PET-MAD predicts that the (110) facet of tantalum ruthenium silicide (TaRu16Si15) (space group #225) has a machine learning force field (MLFF) energy of nondissociative H2 adsorption at MLFF-relaxed geometries of -0.49 eV.